We ran r2SCAN ΔSCF on r2SCAN+rVV10 geometries on a surface Si atom (bonded to 3 N, and to C of the adsorbate; 1.2 Å below the adsorbate-free surface's top heavy atom) beside reacted HfCp2Me2 (split into C11H13FHf (with F from the slab, with no bond to the surface) and CH3 (on Si)) on β-Si3N4(0001) with 6.0 F and 6.0 NH per nm² (coverage 0.67 per nm²) (remark: its lab check passed, but had no case like this; other products may be lower) and found that its core-level Si 2p3/2 binding energy (from the vacuum level of the adsorbate-free surface, calibrated to one measured line) is 106.46 eV, its core-level Si 2p3/2 binding-energy shift (relative to the substrate's own line) is -0.33 eV, its initial-state part of the Si 2p3/2 shift (relative to the substrate's own line) is -0.50 eV and its final-state (screening) part of the Si 2p3/2 shift (relative to the substrate's own line) is 0.17 eV.

We ran PBEsol ΔSCF on r2SCAN+rVV10 geometries on a surface Si atom (bonded to 3 Si, and to C of the adsorbate; 1.9 Å below the adsorbate-free surface's top heavy atom) beside reacted ZnMe2 (split into CH3ClZn (with Cl from the slab, with no bond to the surface) and CH3 (on Si)) on Cl–Si(100)(2×1) with one Si–Cl bond per dimer atom (surface concentration Γ = 0.85 nm⁻²) (remark: its lab check passed, but had no case like this; other products may be lower) and found that its core-level Si 2p3/2 binding energy (from the vacuum level of the adsorbate-free surface, calibrated to one measured line) is 105.14 eV and its core-level Si 2p3/2 binding-energy shift (relative to the substrate's own line) is 0.13 eV.

We ran HSE06 ΔSCF on r2SCAN+rVV10 geometries on a surface Si atom (bonded to 3 O, and to F of the adsorbate; 0.8 Å below the adsorbate-free surface's top heavy atom) beside adsorbed atomic F on α-cristobalite SiO2(101) slab with single (Q3) silanols at a coverage of 4.9 nm⁻² (surface concentration Γ = 0.61 nm⁻²) (remark: its lab check passed, but had no case like this; at best metastable, as a reacted form is lower; a bond of the surface opens) and found that its core-level Si 2p3/2 binding energy (from the vacuum level of the adsorbate-free surface, calibrated to one measured line) is 109.17 eV and its core-level Si 2p3/2 binding-energy shift (relative to the substrate's own line) is 0.48 eV.

We ran HSE06 ΔSCF on r2SCAN+rVV10 geometries on a Si atom (bonded to 3 C and Cl) of intact adsorbed SiMe3Cl on bare Si0.5Ge0.5(100), with buckled dimers (p(2×2)) (coverage 0.82 per nm²) (remark: its lab check passed, but had no case like this; one random arrangement of the alloy; at best metastable, as a reacted form is lower) and found that its core-level Si 2p3/2 binding energy (from the vacuum level of the adsorbate-free surface, calibrated to one measured line) is 106.81 eV and its core-level Si 2p3/2 binding-energy shift (relative to the substrate's own line) is 2.59 eV.